DFT results

We ran r2SCAN on the (11-20) surface of PtAgBi6 [R-3] (7.0 Å film) and found that its surface energy γ is 0.34 J/m2.
We ran r2SCAN on the (100) surface of KAuBr3 [C2/m] (21.5 Å film) and found that its surface energy γ is 0.16 J/m2.
When a monoclinic AlGa2Fe6(100) slab [C2/m] (7.9 Å film) is calculated with r2SCAN+rVV10 (remark: doubtful: it includes the strain energy of another functional's geometry), the surface energy γ is 2.14 J/m2.
We ran PET-MAD-S 1.6 (machine-learned potential) on a rhombohedral ordered Ca2AgIn0.5Ga0.5(11-20) slab [R-3m] (13.0 Å film) and found that its surface energy γ is 0.70 J/m2.
We ran WC on the (10-10) surface of PdCu3 [P63/mmc] (9.0 Å film) (remark: doubtful: it includes the strain energy of another functional's geometry) and found that its surface energy γ is 1.69 J/m2.
We ran r2SCAN+rVV10 on a tetragonal RuWTaTi(110) slab [P4mm] (4.4 Å film) and found that its surface energy γ is 3.18 J/m2.
We ran PBEsol on the (0001) facet of rhombohedral In2Te3 (indium(III) telluride) [R-3c] (10.0 Å film) and found that its surface energy γ is 0.05 J/m2.
We ran optB88-vdW on a cubic Rh3Ru(311) slab [Pm-3m] (9.1 Å film) (remark: doubtful: it includes the strain energy of another functional's geometry) and found that its surface energy γ is 2.83 J/m2.
When the (11-20) surface of NiAgCu2In2 [P3m1] (4.4 Å film) is calculated with HISS (remark: doubtful: it includes the strain energy of another functional's geometry), the surface energy γ is 0.99 J/m2.
When a monoclinic Ni8Ir2Fe(001) slab [C2/m] (10.9 Å film) is calculated with HISS (remark: doubtful: it includes the strain energy of another functional's geometry), the surface energy γ is 1.91 J/m2.
We ran r2SCAN+rVV10 on an orthorhombic AlCo2YC(100) slab [Cmcm] (5.7 Å film) and found that its surface energy γ is 2.51 J/m2.
We ran rev-vdW-DF2 on the (101) surface of Rb2TeCl2Br4 [I4/m] (18.3 Å film) (remark: doubtful: it includes the strain energy of another functional's geometry) and found that its surface energy γ is 0.13 J/m2.